Q: What does HSE06 on r2SCAN geometries give for an In atom (bonded to 6 O and 1 H; to 5 O without the defect; 1.92 Å from the defect) at an O vacancy holding one H (charge +1; as H on metal; the missing O was bonded to 2 In and 2 Zn; nearest metals In at 1.9 Å, Zn at 2.0 Å, Zn at 2.4 Å, In at 2.6 Å and Ga at 3.5 Å) in amorphous multicomponent oxide with In, Ga and Zn cations in a mole ratio of 5:1:3 (remark: such values missed their lab check, which had only other elements; a learned potential made the glass)?
A: The quadrupole coupling C_Q of ¹¹⁵In is -166 MHz.

Task: estimate the r²SCAN result for an In atom (bonded to 5 O; 3.65 Å from the defect) at an O vacancy holding one H (charge +1; as H on metal; the missing O was bonded to 2 In and 2 Zn; nearest metals Zn at 2.0 Å, In at 2.1 Å, Zn at 2.1 Å, In at 2.5 Å and Zn at 2.9 Å) in a-In-Zn-O (cation ratio In:Zn = 1:2) (remark: such values missed their lab check, which had only other elements; a learned potential made the glass; the sign means little, as η is near 1).
Answer: quadrupole coupling C_Q of ¹¹⁵In -108 MHz and field-gradient asymmetry η 0.94